First-principles data

## ordered Ca₀.₅Sr₀.₅HfO₃ [P4/mmm, no. 123], at 3 GPa
PBE results
remark: doubtful
hole mass (harmonic mean over directions): 1.268 m_e

## ordered Sn₀.₅Ge₂.₅N₄ [Pm, no. 6], +2.4% biaxial strain in the (001) plane
PBEsol results
remark: doubtful
hole mass (harmonic mean over directions): 1.722 m_e

## W3MoSe8 [Imm2]
LDA results
hole mass (harmonic mean over directions): 0.837 m_e

## Cd1 I4 Pb1 [R3̄m, no. 166]
LDA results
hole mass (harmonic mean over directions): 0.865 m_e

## ordered Sn₀.₇₅Si₀.₂₅S₂ [P3̄m1, no. 164]
PBE+D3(BJ) results
hole mass (harmonic mean over directions): 1.070 m_e

## O6 Sn1 Sr2 Ti1 [I4/m, no. 87], +3% uniaxial strain along [001]
PBE results
remark: doubtful
hole mass (harmonic mean over directions): 1.637 m_e

## Al1 Ga2 P3 [P6₃mc, no. 186]
r2SCAN results
hole mass (harmonic mean over directions): 0.322 m_e

## ordered Hf₀.₅Zr₀.₅O₂ [R3̄m, no. 166]
PBE results
hole mass (harmonic mean over directions): 0.717 m_e